{"formula": "Tl2InGaTe4 (thallium indium gallium telluride)", "sg": "P4/nbm, #125", "xc": "strained cells' stresses (r²SCAN+rVV10)", "longitudinal modulus, as AMSET was given it [GPa]": 49}
{"formula": "Na4Pd2O", "sg": "Pmma", "xc": "r2SCAN", "bulk modulus [GPa]": 39}
{"formula": "Fe2Se3S", "sg": "Pm, #6", "xc": "r²SCAN+rVV10", "shear modulus [GPa]": 110, "Young's modulus [GPa]": 260}
{"formula": "cubic strontium molybdate(IV)", "case": "(211) face", "xc": "r2SCAN", "surface energy [J/m²]": 1.54}
{"formula": "MoBO3", "sg": "P63/m", "xc": "HSE06", "energy of formation [eV per atom]": -2.01}
{"formula": "Be2Si2C3", "sg": "I-4m2, #119", "xc": "r²SCAN, of the electrons alone, at long wavelengths", "birefringence": 0.019, "refractive index": 2.616}
{"formula": "Se5S", "sg": "C2, #5", "xc": "r2SCAN", "bulk modulus [GPa]": 13}
{"formula": "Sc2Pt6Ga15", "sg": "Cmcm", "case": "no spin", "xc": "r2SCAN", "energy of formation [eV per atom]": -0.69}
{"formula": "LaAsO4", "sg": "I41/amd", "xc": "r2SCAN", "volume [Å³ per atom]": 15.0}
{"formula": "La3NdNi2Ti2O12", "sg": "P-1, #2", "xc": "r2SCAN", "energy of formation [eV per atom]": -3.18}
{"formula": "Re2SeS3", "sg": "P-1, #2", "xc": "vdW-DF-cx", "volume [Å³ per atom]": 18.8}
{"formula": "MgSiAs2", "sg": "Pna21", "xc": "r2SCAN", "volume [Å³ per atom]": 23.5}
{"formula": "TiVAl4B12 (titanium vanadium aluminum boride)", "sg": "P6mm, #183", "xc": "r2SCAN", "density [g/cm³]": 3.73, "energy above competing phases [meV/atom]": 29, "cohesive energy [eV/atom]": 5.76, "states at Fermi level [per eV per atom]": 0.21}
{"formula": "CaMnSiS4", "sg": "I222", "xc": "r2SCAN", "net moment [μB per atom]": 0.00}
{"formula": "GeSi2O6 (010)", "sg": "P212121, #19", "xc": "r2SCAN", "surface energy [J/m²]": 0.86}
{"formula": "MgAl2SiN4", "sg": "Cmc21, #36", "case": "temperature: 300", "xc": "Boltzmann equation in PET-MAD, on a structure that the potential relaxed and DFT didn't", "mean lattice thermal conductivity at 300 K by the Boltzmann equation in a learned potential [W/(m K)]": 105.14, "lattice thermal conductivity in its best direction at 300 K by the Boltzmann equation in a learned potential [W/(m K)]": 116.32, "lattice thermal conductivity in its worst direction at 300 K by the Boltzmann equation in a learned potential [W/(m K)]": 95.34, "ratio of the best direction's lattice thermal conductivity to the worst's at 300 K by the Boltzmann equation in a learned potential": 1.22, "mean lattice thermal conductivity with one isotope of each element at 300 K by the Boltzmann equation in a learned potential [W/(m K)]": 109.24, "mean width of the phonons, as a share of their frequency, at 300 K by the Boltzmann equation in a learned potential [%]": 0.29}
{"formula": "CePd6O8 (cerium palladium oxide)", "sg": "Pm-3, #200", "xc": "r2SCAN", "energy of formation [eV per atom]": -1.18}
{"formula": "Nb3Tc4Ga2", "sg": "I4/mmm", "case": "spin-orbit: if heavy", "xc": "r2SCAN", "phonon-limited resistivity at 300 K along the best direction in r2SCAN, with any correction for spin-orbit coupling [μΩ cm]": 12.14, "ratio of the highest to the lowest resistivity by direction in r2SCAN, with any correction for spin-orbit coupling": 3.66, "phonon-limited resistivity at 77 K by Ziman's formula in r2SCAN, with any correction for spin-orbit coupling [μΩ cm]": 1.92, "rise of the phonon-limited resistivity with temperature at 300 K in r2SCAN, with any correction for spin-orbit coupling [% per K]": 0.376, "Drude lifetime of the electrons at 300 K [fs]": 19.7, "plasma energy in r2SCAN [eV]": 3.94}
{"formula": "NaCa2Ga2N2F", "sg": "I4/mmm, #139", "xc": "r2SCAN", "net moment [μB per atom]": 0.00}
{"formula": "Co-Zn compound CoZn3", "sg": "R3, #146", "case": "(02-21) face", "xc": "r2SCAN", "surface energy [J/m²]": 1.24}
{"formula": "Sc5Bi4Te (scandium bismuth telluride)", "sg": "I4/m, #87", "xc": "r²SCAN+rVV10", "shear modulus [GPa]": 39, "Young's modulus [GPa]": 99}
{"formula": "Cd2B9N9", "sg": "P2/m, #10", "case": "wavelength: 633, thickness: 10", "xc": "r2SCAN", "contrast of the reflectance between polarisations at 633 nm [points]": 60}
{"formula": "Nb5V4O12", "sg": "Pm", "xc": "r²SCAN+U", "density [g/cm³]": 6.00, "energy above competing phases [meV/atom]": 35}
{"formula": "Rh2Zr2O7", "sg": "Fd-3m", "case": "(111) surface", "xc": "r2SCAN", "remark": "may be polar", "surface energy [J/m²]": 1.18}